DFT results

At the BLYP level, ordered Na0.75Li0.25Cl in Pm-3m, cubic (remark: doubtful: it includes the strain energy of another functional's geometry) shows an enthalpy of mixing ΔH_mix from the Fm-3m end members LiCl and NaCl of 21.16 meV atom⁻¹.